{"compound": "CaAuZn3", "space_group": "I4mm", "system": "(100) surface, 6.1 Å film", "method": "GGA-PBEsol", "work function [eV]": 3.6}
{"compound": "Ni2AuCu8", "space_group": "C2/m", "system": "(001) surface, 16.5 Å film", "method": "GGA-PBEsol", "density of states within about 0.2 eV of the Fermi level [states/eV per atom]": 0.474}